Computed values

When Bi3O4I [P4/mmm] is calculated with r2SCAN meta-GGA, the directional harmonic mean hole mass ⟨1/m_h*⟩⁻¹ is 2.209 m_0, the shear modulus (VRH average) is 35.45 GPa, the VRH Young's modulus is 90.48 GPa, the single-crystal elastic constant C11 is 147.2 GPa and the single-crystal elastic constant C12 is 77.04 GPa.

When BaLiBi [P63/mmc] (+3.6% shear strain between [0001] and [1-100]) is calculated with GLLB-SC, the directional harmonic mean hole mass ⟨1/m_h*⟩⁻¹ is 0.201 m_0.

When CdGeBr4 [C2/m] is calculated with DFT-LDA (remark: doubtful), the directional harmonic mean hole mass ⟨1/m_h*⟩⁻¹ is 1.292 m_0.

When InAl6Sb7 [R3] is calculated with revTPSS, the directional harmonic mean hole mass ⟨1/m_h*⟩⁻¹ is 0.179 m_0.

We ran SCAN+rVV10 on CaLiAs [P-6m2] and found that its directional harmonic mean hole mass ⟨1/m_h*⟩⁻¹ is 0.734 m_0.

We ran DFT-LDA on Sn2MgO3 [Pmn2_1] and found that its directional harmonic mean hole mass ⟨1/m_h*⟩⁻¹ is 0.467 m_0.

When Mg2HgSSe2 [Cmc2_1] (cell parameters taken from Cd2HgSSe2) is calculated with DFT (PBEsol), the directional harmonic mean hole mass ⟨1/m_h*⟩⁻¹ is 0.402 m_0.

We ran DFT (PBEsol) on CsCaI3 (caesium calcium iodide) [Cmcm] and found that its directional harmonic mean hole mass ⟨1/m_h*⟩⁻¹ is 0.864 m_0.

We ran mBJ on InAl4AsSb4 [Imm2] (on the lattice of GaAl4AsSb4) and found that its directional harmonic mean hole mass ⟨1/m_h*⟩⁻¹ is 0.233 m_0.

We ran r2SCAN+rVV10 on β-stannous selenide [Cmcm] (biaxially strained by -3% in the (001) plane) (remark: doubtful: the gap is so narrow that the bands may be inverted) and found that its directional harmonic mean hole mass ⟨1/m_h*⟩⁻¹ is 0.091 m_0. Experimentally, unstrained SnSe (orthorhombic, Pnma) has a hole mass of 0.15 m_e (density-of-states).

We ran HSE06 hybrid DFT on C4H10Cl2N10Zn [C2/c] (at 4 gigapascals) (remark: doubtful) and found that its directional harmonic mean hole mass ⟨1/m_h*⟩⁻¹ is 5.196 m_0.

We ran PBEsol+D3 on K2SiAs2 [Ibam] and found that its directional harmonic mean hole mass ⟨1/m_h*⟩⁻¹ is 0.812 m_0.

We ran LAK on CsIn4I5 [R-3m] and found that its directional harmonic mean hole mass ⟨1/m_h*⟩⁻¹ is 0.605 m_0.

We ran r2SCAN+D3(BJ) on C7H5Bi [Pc] and found that its directional harmonic mean hole mass ⟨1/m_h*⟩⁻¹ is 0.580 m_0.

We ran r2SCAN+D3(BJ) on C3I3N3 [R-3c] (at 1.5 gigapascals) (remark: doubtful) and found that its directional harmonic mean hole mass ⟨1/m_h*⟩⁻¹ is 2.389 m_0.

When C4H10N4Te2 [P-1] (at 4 gigapascals) is calculated with r2SCAN+D3(BJ)-ATM, the directional harmonic mean hole mass ⟨1/m_h*⟩⁻¹ is 1.185 m_0.